[MACE-MPA-0 (machine-learned potential)] ordered Ba0.75Sr1.25Bi2O5 in Pm: Sr2Bi2O5–Ba2Bi2O5 mixing energy (Pnma endmembers as reference) = 0.126 meV/atom